At the B3LYP level, RbSrI3 (space group Pnma, no. 62) shows a calculated bandgap of 5.06 eV. At the HSE03 level, YIn2AlN4 (space group I4/mmm, no. 139) (at a pressure of 8 GPa) shows a calculated bandgap of 1.20 eV. According to DFT (PBEsol), SrHfO3 (space group Imma, no. 74) has a calculated bandgap of 3.98 eV. Experiment gives SrHfO3 (cubic perovskite, Pm-3m) a band gap of 6.1 eV. According to BLYP, BaSrZr2O6 (space group P4/mmm, no. 123) ((001) plane strained biaxially by +3%, remaining dimensions unchanged) has a calculated bandgap of 3.12 eV. At the r2SCAN meta-GGA level, Pb3ZrTi2O9 (space group P4/mmm, no. 123) shows a calculated bandgap of 2.00 eV. According to HSE06 hybrid DFT, La2Sc2InGa2N7 (space group Imm2, no. 44) (lattice fixed to that of Y2Sc2InGa2N7) has a calculated bandgap of 1.27 eV. According to DFT (PBE), Si4Ge3Sn (space group Cm) (+0.8% uniaxial strain along [010]) has a calculated bandgap of 0.16 eV. At the r2SCAN meta-GGA level, Y3Ga2Al3N8 (space group Pm) (on the lattice of In3Ga2Al3N8) shows a calculated bandgap of 2.50 eV. At the PBEsol0 level, ordered Ga0.5Al0.5N (space group P4/mmm, no. 123) shows a calculated bandgap of 3.14 eV. According to r2SCAN meta-GGA, BiVO4 (space group P-4m2, no. 115) (at a pressure of 5 GPa) has a calculated bandgap of 0.00 eV. At the DFT (PBEsol) level, PbCd2S3 (space group Cc) (Cc order) shows a calculated bandgap of 1.80 eV. According to GW (G0W0@PBE), alpha-quartz SiO2 has a calculated bandgap of 9.02 eV. In the lab, it shows a band gap of 8.9 eV (α-quartz). According to GW (G0W0@PBE), AlN (uniaxial strain ε = +1.5% along [11-20]) has a calculated bandgap of 5.67 eV. Experiment gives unstrained AlN (P63mc) a band gap of 6.02 eV. At the DFT (PBEsol) level, TiTaRe2 (space group Pmmm, no. 47) ((010) biaxial strain, ε = -1%) shows a calculated bandgap of 0.00 eV. According to PW91, Ge3C (space group P-4m2) has a calculated bandgap of 0.00 eV. At the DFT-LDA level, ordered Ni3Ge0.5Si0.5 (space group P4/mmm, no. 123) ((001) biaxial strain, ε = +2%) shows a calculated bandgap of 0.00 eV.